C$_{18}$H$_{10}$Cl$_2$O$_2$Se$_2$ (P-1) by r²SCAN+rVV10 -> hole eff. mass (directional harmonic avg.) 5.683 m₀
Ne (Im-3m), +3% biaxial strain in the (001) plane by HSE06+D3 (remark: doubtful: two programs disagree under rVV10) -> hole eff. mass (directional harmonic avg.) 6.126 m₀
C$_{10}$H$_{10}$F$_4$N$_2$Zn (P2$_1$/c) by r²SCAN+D3(BJ) -> hole eff. mass (directional harmonic avg.) 3.470 m₀
wurtzite aluminum arsenide (P6$_3$mc) by PBEsol -> hole eff. mass (directional harmonic avg.) 0.291 m₀
Na2ZnSiTe4 (I-4) by vdW-DF-C09 (remark: doubtful: it relaxed to a cell whose proportions differ from the given one's by over 8%) -> hole eff. mass (directional harmonic avg.) 0.390 m₀
SnZnS$_2$ (P6$_3$mc), using the SnZnSe$_2$ cell parameters by vdW-DF-cx -> hole eff. mass (directional harmonic avg.) 0.685 m₀
Mg4SSe3 (Amm2), +3.6% biaxial strain in the (001) plane, other dimensions held by r2SCAN -> hole eff. mass (directional harmonic avg.) 0.686 m₀, total energy per atom referenced to zero strain 21.15 meV/atom, average in-plane stress (σ$_{xx}$ + σ$_{yy}$)/2 (tensile > 0) 3.515 GPa
triclinic C₉H₈BrNS (P1̄) by rVV10 -> hole eff. mass (directional harmonic avg.) 2.824 m₀
CsAsCl$_6$ (F-43m), using the CsVCl$_6$ cell parameters by PBEsol (remark: doubtful) -> hole eff. mass (directional harmonic avg.) 2.033 m₀
CsBiSSe (R3m), -1.6% biaxial strain in the (0001) plane by r²SCAN+SOC (remark: doubtful) -> hole eff. mass (directional harmonic avg.) 0.756 m₀
Al$_2$SnTe (I-42d) by r2SCAN -> hole eff. mass (directional harmonic avg.) 0.216 m₀, shear modulus (VRH average) 26.43 GPa, VRH-averaged elastic modulus E 66.73 GPa, C$_{11}$ 70.44 GPa, C$_{12}$ 36.15 GPa
ordered Al$_{0.5}$Ga$_{0.5}$N (P3m1), [11-20] axis strained uniaxially by -2.4% by PBEsol -> hole eff. mass (directional harmonic avg.) 0.597 m₀, total energy per atom referenced to zero strain 6.146 meV/atom, applied uniaxial stress (σ > 0 for tension) -7.513 GPa
In$_2$Al$_3$NP$_4$ (R3m) by TASK -> hole eff. mass (directional harmonic avg.) 0.342 m₀
C$_{14}$H$_6$Mn$_2$O$_6$ (P-1) by LDA+U (remark: doubtful) -> hole eff. mass (directional harmonic avg.) 7.591 m₀
ordered In$_{0.25}$Ga$_{0.375}$Al$_{0.375}$P (P3m1) by r2SCAN -> hole eff. mass (directional harmonic avg.) 0.354 m₀
NaClF (I4/mmm) by LDA -> hole eff. mass (directional harmonic avg.) 1.732 m₀
Mg4ZnSSe4 (P1), -3% uniaxial strain along [001] by BLYP -> hole eff. mass (directional harmonic avg.) 0.540 m₀
LaBiIn$_2$O$_6$ (P-6m2) by PBEsol -> hole eff. mass (directional harmonic avg.) 1.943 m₀
Pb4GeSe3Te2 (R-3m), on the lattice of Pb4SnSe3Te2 by r²SCAN+rVV10 (remark: doubtful) -> hole eff. mass (directional harmonic avg.) 0.122 m₀
Au2HgSiSTe3 (Cm) by TASK -> hole eff. mass (directional harmonic avg.) 0.193 m₀
MgS (R3m) by r²SCAN+rVV10 -> hole eff. mass (directional harmonic avg.) 0.777 m₀
CdClI (P2$_1$/m) by LDA -> hole eff. mass (directional harmonic avg.) 0.730 m₀
O1-nickel dioxide, uniaxial [1-100] strain of +1.6%, laterally clamped by LDA (remark: doubtful: it relaxed to a cell whose proportions differ from the given one's by over 8%) -> hole eff. mass (directional harmonic avg.) 3.224 m₀, total energy per atom referenced to zero strain 2.642 meV/atom, applied uniaxial stress (σ > 0 for tension) 6.038 GPa
B$_6$NP$_5$ (Pmm2), under biaxial strain of -1.5% in the (001) plane by GFN1-xTB (tight binding) -> hole eff. mass (directional harmonic avg.) 0.276 m₀, total energy per atom referenced to zero strain 5.917 meV/atom, average in-plane stress (σ$_{xx}$ + σ$_{yy}$)/2 (tensile > 0) -5.931 GPa
rhombohedral Lu$_6$MoO$_{12}$ (R-3), [0001] axis strained uniaxially by -3% by PBEsol -> hole eff. mass (directional harmonic avg.) 2.024 m₀, total energy per atom referenced to zero strain 9.075 meV/atom, applied uniaxial stress (σ > 0 for tension) -7.528 GPa
C$_{22}$H$_{24}$S$_4$ (P-1) by r²SCAN+rVV10 -> hole eff. mass (directional harmonic avg.) 2.193 m₀
LiGe$_2$P$_3$ (Imm2) by r2SCAN -> hole eff. mass (directional harmonic avg.) 0.636 m₀, shear modulus (VRH average) 34.52 GPa, VRH-averaged elastic modulus E 86.87 GPa, Hill-averaged Poisson ratio 0.258, longitudinal sound velocity v$_l$ (polycrystalline) 5.641 km s⁻¹
PbSnS2 (Amm2) by HISS (remark: doubtful) -> hole eff. mass (directional harmonic avg.) 0.213 m₀
Rb$_2$InGaAs$_2$O (Cm), P = 1 GPa by r2SCAN (remark: doubtful) -> hole eff. mass (directional harmonic avg.) 0.414 m₀
C$_6$H$_6$In$_2$I$_2$Se$_4$ (P-1), P = 1 GPa by rVV10 (remark: doubtful) -> hole eff. mass (directional harmonic avg.) 1.214 m₀
Sc2GaF9 (P-3m1), -1.2% uniaxial strain along [0001] by PBEsol (remark: doubtful) -> hole eff. mass (directional harmonic avg.) 3.122 m₀
Ti2RuNiP2 (I-42d) by BLYP -> hole eff. mass (directional harmonic avg.) 0.670 m₀